Simulation summary

Q: What does transition-state theory on ωB97M-V//r²SCAN+rVV10 give for the reaction O-H* + HfI4 → O-HfI3* + HI at a full inhibitor layer of (dimethylamino)trimethylsilane (bound by SiMe3(NMe2) + H* → SiC3H9* + C2H7N; 2.5 per nm²), less one molecule per cell, on a-HfO<sub>2</sub> slab with 6.7 surface OH per nm² (1.19 nm² cell, gas at 10 Pa) (remark: not checked against measurements; one patch of a glass that a learned potential made; the rate leaves out the wait in a deeper state, so may be far too fast; with estimated vibrations)?
A: The Arrhenius activation energy for product desorption into the gas phase at 250 °C is 0.40 eV and the log10 of the desorption rate constant of the gaseous product in s⁻¹ at 250 °C is 11.6.

Task: estimate the transition-state theory on ωB97M-V//r²SCAN+rVV10 result for the reaction O-H* + Ru(acac)2(CO)2 → O-Ru(acac)(CO)2* + Hacac (Ru(acac)2(CO)2 = bis(acetylacetonato)dicarbonylruthenium) at a full inhibitor layer of bis(dimethylamino)dimethylsilane (bound by SiMe2(NMe2)2 + H* → SiC4H12N* + C2H7N; 0.7 per nm²) on methylated amorphous SiO<sub>2</sub> with 2.8 Si-CH<sub>3</sub>/nm² and 1.4 OH/nm² (model of SiOCH) (1.45 nm² cell, gas at 10 Pa) (remark: not checked against measurements; one patch of a glass that a learned potential made; the slab may have a lower form; with estimated vibrations).
Answer: Arrhenius activation energy for product desorption into the gas phase at 250 °C 1.27 eV and log10 of the desorption rate constant of the gaseous product in s⁻¹ at 250 °C 6.6

Task: estimate the transition-state theory on HSE06-D3(BJ)//r²SCAN+rVV10 result for the reaction O-H* + RuCpEt(CO)2 → O-Ru(C5H5)(CO)2* + C2H6 (RuCpEt(CO)2 = dicarbonyl(cyclopentadienyl)(ethyl)ruthenium) on β-Si<sub>3</sub>N<sub>4</sub>(0001) slab carrying 6.0 OH and 6.0 NH surface groups per nm² (1.50 nm² cell, gas at 10 Pa) (remark: not checked against measurements; the slab has a lower form).
Answer: Arrhenius activation energy for product desorption into the gas phase at 250 °C 0.18 eV and log10 of the desorption rate constant of the gaseous product in s⁻¹ at 250 °C 12.3